Computed values

OsAl (Pm-3m), Na incorporated on the Al sublattice (Na_Al), rich limits set by the pure elements or spontaneous vacancies, ignoring other compounds by DFT (r2SCAN) (remark: not checked against measurements) → defect formation energy of dissolved Na, Os-rich chemical potentials, bulk Na reference 4.04 eV, defect formation energy of dissolved Na, Al-rich chemical potentials, bulk Na reference 4.92 eV
InGaZnO4 (amorphous), reaction Zn-O + H2S → Zn-SH + H-O of one molecule with one Zn-O bond, at one 2.01 Å bond picked as typical, with the attacked Zn bonded to 4 O, and the leaving O to 2 Zn and 2 In at angles of 107°, 118° and 127° to the bond by r2SCAN+rVV10 (remark: this method missed its lab check on reaction energies; a learned potential made the glass; other bonds change too; the search is unsure in glasses with a metal; the molecule falls apart with no barrier) → E(product) − E(empty glass) − E(free molecule) 1.88 eV
pristine Si(001)(2×1), band of the scissor of GeH2 bonded to Ge (mixed with the scissor of GeH2 bonded to two Ge; one mode per cell) at the reacting site after the step Ge2H6(g) → Ge2H5* + H* (at neighbouring atoms of two dimers in one row (bare Si and bare Ge)), 2.4 nm² cell by DFT-PBEsol (remark: not checked against measurements; the product may have lower forms) → integrated IR absorption intensity per cell, polarised along the surface normal 0.3 km/mol
CH3CCH adsorbed on Al-terminated D023-ZrAl3(110) by rev-vdW-DF2 (remark: this method missed its lab check on binding energies) → harmonic Gibbs free energy of adsorption at 10 Pa and 200 °C -1.07 eV, harmonic Gibbs free energy of adsorption at 10 Pa and 300 °C -0.81 eV, harmonic Gibbs free energy of adsorption at 10 Pa and 400 °C -0.54 eV
bare Ir(111) surface, band of the Ir-O stretch of O bonded to Ir and Mo (2 modes per cell) at the reacting site after the step MoO2Cl2 → MoO2Cl* + Cl*, 1.0 nm² cell by r2SCAN+rVV10 (remark: such values missed their lab check in r2SCAN+rVV10; the product may have lower forms) → harmonic vibrational frequency (intensity-weighted average) 368 cm⁻¹
wurtzite AlN (P63mc), Ga on Al's site next to Li on Al's site, charge 0, spin 1, about Cs symmetry, nucleus: Al with 4 N at 1.87 to 1.91 Å, 4.62 Å from the atom with the most spin, mean of 2 alike by PBEsol on HSE06 geometries → ²⁷Al quadrupolar coupling constant 4.82 MHz, site spin magnetisation (Voronoi-cell integration) 0.000 electrons
aqueous cleavage of the Si-O bond of Si(CH3)(OH)2-OSiH3 (a cluster model of a low-k organosilicate) by water (helped by F⁻), 3 further explicit waters, etchant at 1 mol/L, associative path by LC-ωPBE-D3(BJ)/SMD//B3LYP-D4 (remark: this method missed its lab check) → Gibbs energy of the addition intermediate at 25 °C measured from the isolated reactants 80.7 kJ mol⁻¹, ΔG(TS2, Si–O cleavage + H transfer) vs. separated reactants at 25 °C 91.2 kJ mol⁻¹
beta-Ga2O3, vacancy–Zr complex (V_Ga–Zr_Ga), on the Ga site with 4 O neighbours at a mean 1.84 Å and the Ga site with 6 O neighbours at a mean 2.00 Å, net spin 1 μB at charge -1 and 0 μB at charge -2, in a metastable form at charge -1 and -2 by hybrid DFT (HSE06) (remark: one charge is never the lowest (negative U)) → ΔQ (-1/-2) 2.42 amu^½ Å, maximum ionic displacement between the -1 and -2 charge states 0.17 Å